WO2 [Pbcn] / Boltzmann equation in r2SCAN (remark: without scattering by electrons) / ratio of maximum to minimum directional lattice thermal conductivity at 300 K from the Boltzmann transport equation with the r2SCAN functional: 1.09 / minimum over directions of the lattice thermal conductivity κl at 300 K from r2SCAN Boltzmann transport: 19.17 W/(m K) / lattice thermal conductivity (κxx + κyy + κzz)/3 at 300 K in r2SCAN: 20.1 W/(m K)
Pb₇Bi₄Te₁₁Se₂ [P1̄], temperature: 300 / Boltzmann equation in PET-MAD, on a structure that the potential relaxed and DFT didn't / average κL at 300 K (MLIP, BTE): 0.69 W/(m K) / lattice thermal conductivity (LTC) along the highest-LTC direction, MLFF-based BTE, 300 K: 0.78 W/(m K) / Boltzmann-transport lattice thermal conductivity κl along the poorest-conducting direction at 300 K from a machine-learned force field: 0.63 W/(m K) / ratio of maximum to minimum directional lattice thermal conductivity at 300 K from the Boltzmann transport equation with a machine learning interatomic potential: 1.25 / orientation-averaged phonon thermal conductivity at 300 K excluding phonon-isotope scattering (BTE with MLIP force constants): 0.69 W/(m K) / mean relative phonon linewidth at 300 K (BTE, machine-learning potential): 5.71 %
Y3AlSi5 [I41md] / PBEsol / incompressibility: 92 GPa
HfSnO4 [P21212] / Boltzmann equation in r2SCAN / off-diagonal share of the lattice thermal conductivity at 300 K from r2SCAN Boltzmann transport: 2.01 % / ratio of maximum to minimum directional lattice thermal conductivity at 300 K from the Boltzmann transport equation with the r2SCAN functional: 1.68 / minimum over directions of the lattice thermal conductivity κl at 300 K from r2SCAN Boltzmann transport: 9.10 W/(m K) / average frequency-normalised phonon linewidth at 300 K (Boltzmann transport, r2SCAN): 1.11 % / average lattice thermal conductivity at 300 K from the Boltzmann transport equation with r2SCAN: 13.00 W/(m K) / average lattice thermal conductivity at 300 K for a grain size of 20 nm (r2SCAN): 4.6 W/(m K)